First-principles data

Mn3Ga, (10-10) film, about 9 Å thick, with Al for the outermost Ga
functional: GGA-PBEsol
remark: doubtful
mean NN distance: 2.417 angstrom
separation of the outermost nuclei along the surface normal: 7.725 angstrom
distance from a substituted site to the nearest host atom in the film: 2.537 angstrom

(001)-oriented V4Rh4Co surface (space group I4/mmm, No. 139), 5.5 Å film
functional: r²SCAN
remark: doubtful
mean NN distance: 2.545 angstrom
slab thickness d between the centres of the outermost atoms: 3.715 angstrom
separation of the closest pair of atoms: 2.527 angstrom

BaZnP, film, in (010) orientation,, about 12 Å thick (on the ordered crystal's own axes), with Cu for the outermost Zn
functional: GGA-PBEsol
mean NN distance: 2.509 angstrom
separation of the outermost nuclei along the surface normal: 10.94 angstrom
distance from a substituted site to the nearest host atom in the film: 2.162 angstrom

(100)-oriented SrPd2Sb2 surface (space group P4/nmm, No. 129), 9.3 Å film
functional: r²SCAN
mean NN distance: 2.748 angstrom
slab thickness d between the centres of the outermost atoms: 7.333 angstrom
separation of the closest pair of atoms: 2.587 angstrom

(010)-oriented Au7Zn2Ga2 surface (space group Imm2, No. 44), 6.2 Å film
functional: r²SCAN
mean NN distance: 2.631 angstrom
slab thickness d between the centres of the outermost atoms: 4.598 angstrom
separation of the closest pair of atoms: 2.599 angstrom

(001)-oriented B1 CrN surface, 6.1 Å film
functional: r²SCAN
remark: not the ground state
mean NN distance: 2.086 angstrom
slab thickness d between the centres of the outermost atoms: 4.184 angstrom
separation of the closest pair of atoms: 2.080 angstrom

Ti2Co7, film, in (001) orientation,, about 12 Å thick, with Ir for the outermost Co
functional: GGA-PBEsol
mean NN distance: 2.384 angstrom
separation of the outermost nuclei along the surface normal: 10.18 angstrom
distance from a substituted site to the nearest host atom in the film: 2.542 angstrom

(101)-oriented Ca5Ag4Zn surface (space group P4/mmm, No. 123), 3.6 Å film
functional: r²SCAN
mean NN distance: 2.898 angstrom
slab thickness d between the centres of the outermost atoms: 3.470 angstrom
separation of the closest pair of atoms: 2.567 angstrom

(110)-oriented FeIr2Ni8 surface (space group C2/m, No. 12), 10.3 Å film
functional: GGA-PBEsol
mean NN distance: 2.430 angstrom
slab thickness d between the centres of the outermost atoms: 9.592 angstrom
separation of the closest pair of atoms: 2.365 angstrom

(100)-oriented Mg2HgZn2Te5 surface (space group Imm2, No. 44), 6.7 Å film
functional: HSE
mean NN distance: 2.673 angstrom
slab thickness d between the centres of the outermost atoms: 4.933 angstrom
separation of the closest pair of atoms: 2.592 angstrom

MgCd4O5 (space group I4/m), (001) surface, 4.6 Å film
functional: HSE
mean NN distance: 2.202 angstrom
slab thickness d between the centres of the outermost atoms: 2.325 angstrom
separation of the closest pair of atoms: 2.083 angstrom

(100)-oriented PdTi2Ge2 surface (space group P4/mbm, No. 127), 6.4 Å film
functional: r²SCAN
mean NN distance: 2.539 angstrom
slab thickness d between the centres of the outermost atoms: 5.363 angstrom
separation of the closest pair of atoms: 2.458 angstrom

(101)-oriented ordered CoGa0.8Al0.2 surface (space group P4/mmm, No. 123), 8.3 Å film
functional: GGA-PBEsol
mean NN distance: 2.402 angstrom
slab thickness d between the centres of the outermost atoms: 7.734 angstrom
separation of the closest pair of atoms: 2.349 angstrom

(010)-oriented LaAuS2 surface (space group C2/m, No. 12), 9.2 Å film
functional: r²SCAN
mean NN distance: 2.419 angstrom
slab thickness d between the centres of the outermost atoms: 7.047 angstrom
separation of the closest pair of atoms: 2.283 angstrom

(110)-oriented PdAl4Si surface (space group I4_1/amd, No. 141), 10.5 Å film
functional: r²SCAN
mean NN distance: 2.517 angstrom
slab thickness d between the centres of the outermost atoms: 8.601 angstrom
separation of the closest pair of atoms: 2.453 angstrom

NaLiTeF6 (space group P312, No. 149)
functional: GGA-PBEsol
remark: doubtful
mean NN distance: 2.116 angstrom
lattice parameter a: 5.575 angstrom

(100)-oriented UPd2Ge2 surface (space group I4/mmm, No. 139), 4.1 Å film
functional: GGA-PBEsol
remark: not the ground state
mean NN distance: 2.572 angstrom
slab thickness d between the centres of the outermost atoms: 2.732 angstrom
separation of the closest pair of atoms: 2.467 angstrom

(110)-oriented ordered Zr0.5Ti0.5O2 surface (space group I4_1md, No. 109), 4.7 Å film
functional: HSE
mean NN distance: 1.853 angstrom
slab thickness d between the centres of the outermost atoms: 4.213 angstrom
separation of the closest pair of atoms: 1.805 angstrom

hashemite (BaCrO4), (100) face, 4.5 Å film
functional: HSE
mean NN distance: 1.798 angstrom
slab thickness d between the centres of the outermost atoms: 3.829 angstrom
separation of the closest pair of atoms: 1.613 angstrom

(100)-oriented Mn3Si surface (space group Pmmn, No. 59), 10.2 Å film
functional: GGA-PBEsol
remark: doubtful
mean NN distance: 2.402 angstrom
slab thickness d between the centres of the outermost atoms: 8.479 angstrom
separation of the closest pair of atoms: 2.344 angstrom

(11-20)-oriented RbSmSe2 surface (space group R-3m, No. 166), 4.3 Å film
functional: GGA-PBEsol
mean NN distance: 2.919 angstrom
slab thickness d between the centres of the outermost atoms: 2.524 angstrom
separation of the closest pair of atoms: 2.762 angstrom

RbHgSbSe3 (space group P21/c), (001) surface, 8.4 Å film
functional: HSE
mean NN distance: 2.682 angstrom
slab thickness d between the centres of the outermost atoms: 8.992 angstrom
separation of the closest pair of atoms: 2.435 angstrom

(110)-oriented Ti4Ag3 surface (space group I4/mmm, No. 139), 4.1 Å film
functional: r²SCAN
mean NN distance: 2.729 angstrom
slab thickness d between the centres of the outermost atoms: 2.030 angstrom
separation of the closest pair of atoms: 2.674 angstrom

(001)-oriented Ru2Ni surface (space group Cmcm, No. 63), 4.2 Å film
functional: r²SCAN
mean NN distance: 2.504 angstrom
slab thickness d between the centres of the outermost atoms: 2.080 angstrom
separation of the closest pair of atoms: 2.501 angstrom

Fe5As (space group Cmmm), (010) surface, 5.9 Å film
functional: GGA-PBEsol
mean NN distance: 2.423 angstrom
slab thickness d between the centres of the outermost atoms: 4.028 angstrom
separation of the closest pair of atoms: 2.415 angstrom

(11-20)-oriented ordered Cd0.8Hg0.2Se surface (space group R3m, No. 160), 8.6 Å film
functional: r²SCAN
mean NN distance: 2.603 angstrom
slab thickness d between the centres of the outermost atoms: 7.135 angstrom
separation of the closest pair of atoms: 2.585 angstrom

(11-20)-oriented BaMg2Ag2Ga2 surface (space group R-3m, No. 166), 11.3 Å film
functional: r²SCAN
mean NN distance: 2.796 angstrom
slab thickness d between the centres of the outermost atoms: 9.239 angstrom
separation of the closest pair of atoms: 2.639 angstrom

Fe8Al2Si (space group C2/m), (100) surface, 5.0 Å film
functional: GGA-PBEsol
mean NN distance: 2.382 angstrom
slab thickness d between the centres of the outermost atoms: 4.601 angstrom
separation of the closest pair of atoms: 2.369 angstrom

V6Mo, film, in (100) orientation,, about 9 Å thick ({332} on the underlying cubic axes), with Nb for the outermost V
functional: GGA-PBEsol
mean NN distance: 2.518 angstrom
separation of the outermost nuclei along the surface normal: 8.036 angstrom
distance from a substituted site to the nearest host atom in the film: 2.512 angstrom

Zr2CoGe (space group P21/m), (100) surface, 10.1 Å film
functional: r²SCAN
mean NN distance: 2.534 angstrom
slab thickness d between the centres of the outermost atoms: 7.701 angstrom
separation of the closest pair of atoms: 2.413 angstrom

(10-10)-oriented YAgAl surface (space group P-62m, No. 189), 18.6 Å film
functional: r²SCAN
mean NN distance: 2.811 angstrom
slab thickness d between the centres of the outermost atoms: 17.36 angstrom
separation of the closest pair of atoms: 2.661 angstrom

Fr2HgF2Cl2 (space group I4/mmm), (100) surface, 9.9 Å film
functional: HSE
mean NN distance: 2.578 angstrom
slab thickness d between the centres of the outermost atoms: 7.629 angstrom
separation of the closest pair of atoms: 2.347 angstrom